Computed values

formula, space group, case, functional, remark, result
alpha-cadmium sulfate, -, (010)-oriented surface, r2SCAN, -, γ_surf 0.4 J/m²
TlNbS2, P-6m2, -, "r²SCAN, for the best-conducting or the mean polarisation", above a zero of ε1 at 0.37 eV that is too damped to count, lowest plasmon energy for the most conductive or the average polarisation 19.59 eV
ordered Hg0.5Zn0.5Te0.5S0.5, R3m, -, HSE06 with spin-orbit coupling, -, theoretical VBM–CBM gap 0.4 eV
orthorhombic calcium hafnate, Pnma, -, r2SCAN, -, volumetric mass density 6.98 g/cc; formation energy ΔEcp relative to the most competing phases -38 meV/atom; E_coh 7.05 eV per atom
Mg2Sn3O8, P6_3mc, -, Boltzmann equation in r²SCAN+U, -, "coherence fraction κC/κL at 300 K (r2SCAN+U, BTE) 3.18 %; r2SCAN+U Boltzmann-transport phonon thermal conductivity anisotropy factor (highest/lowest direction) at T = 300 K 1.95; r2SCAN+U BTE phonon thermal conductivity κph in the direction of poorest heat conduction at 300 K 7.28 W m-1 K-1; average phonon linewidth-to-frequency ratio at 300 K from the Boltzmann transport equation with r2SCAN+U 1.27 %; average lattice thermal conductivity at 300 K (r2SCAN+U) 11.9 W m-1 K-1"
NO3Cl, P212121, -, r²SCAN+D4, -, ΔEf -0.1 eV per atom
hafnium diarsenide, Pnma, (210)-oriented surface, r²SCAN+rVV10, -, γ_surf 1.2 J/m²
breyite (CaSiO3), P-1, -, r2SCAN, -, interband spacing to the next-higher band at the electron band edge 1.24 eV; minimum splitting between the top two valence bands near the VBM 0.10 eV; effective hole mass mh* along the direction of smallest mass 1.09 m0; absolute VBM offset between spin channels 0.00 eV; splitting between the top two valence bands at the VBM 0.33 eV
Nd(C4H10O4)Cl3·6H2O, P-1, -, r²SCAN+D4, -, G 11 GPa; modulus of elasticity in tension 29 GPa
SnS2O6F2, P2_1/c, (100)-oriented surface, r2SCAN, -, VBM depth below vacuum 7.1 eV
scandium digermanide, Cmcm, -, linear response in r²SCAN, -, electron-phonon coupling constant λ (r2SCAN) 0.50
ZnFe(CO3)2, R-3, start: HSE06, spin-polarised G0W0 from HSE06 (with r²SCAN+U's spin-orbit coupling added), -, "G0W0(HSE06) quasiparticle gap including SOC 5.25 eV; CBM spin splitting (G0W0+SOC, HSE06 starting point) 0.00 eV; separation between the CBM and the lowest empty d state in spin-orbit-corrected one-shot GW starting from HSE06 0.29 eV"
ScZnIn, P-62m, spin-orbit: if heavy, r2SCAN, -, "ρph(300 K) along the best-conducting direction (r2SCAN, SOC-corrected where applicable) 13.40 micro-ohm cm; maximum-to-minimum directional resistivity ratio from r2SCAN with any spin-orbit coupling correction 4.06; ρph(77 K) from Ziman's formula (r2SCAN, with any SOC correction) 4.10 micro-ohm cm; phonon-limited TCR at 300 K (r2SCAN, including any SOC correction) 0.364 % per K; Drude relaxation time at 300 K (r2SCAN, with any spin-orbit correction) 45.0 fs; ħω_p (r2SCAN, incl. any SOC correction) 2.01 eV"
Cd3O2S, Cc, -, r2SCAN, -, magnetic moment per atom 0.0 μB per atom
CuZn2GaS4, I-42m, -, "r²SCAN, Reuss's bound at 300 K", -, "BR (300 K, r2SCAN) 78.9 GPa"
RhAsS, P2_13, -, r²SCAN+rVV10, -, bulk modulus B 161 GPa
Hf2Cd, I4/mmm, -, "the bands' velocities (r²SCAN, with PBEsol's spin-orbit correction)", -, "ħω_p (r2SCAN, incl. any SOC correction) 3.59 eV"
Zr8N5, P-4m2, -, r2SCAN, -, average volume per atom 15 Å^3/atom
ScMg2Zn, I4/mmm, (116)-oriented surface, r2SCAN, -, γ_surf 1.2 J/m²
NbW2B4, Immm, (015) surface, r2SCAN, -, WF 4.5 eV
Pd20Te7, R-3, (11-20) surface, r²SCAN+rVV10, perhaps lowered by a distortion, γ_surf 1.1 J/m²
Ho10Tl3Bi3, P-62m, -, "r²SCAN+rVV10, for the best-conducting or the mean polarisation", above a zero of ε1 at 0.13 eV that is too damped to count, lowest plasmon energy for the most conductive or the average polarisation 13.42 eV
BiMg2InN4, Pmn2_1, -, r2SCAN, -, magnetic moment per atom 0.0 μB per atom
Sc6SbSe4, Cmcm, "gap: HSE06, wavelength: 365, period: 100, width: 30, height: 150", "Meep, on PBEsol", -, wire-grid polarizer extinction ratio at 365 nm 17.3 dB; wire-grid polarizer transmittance at 365 nm 68 %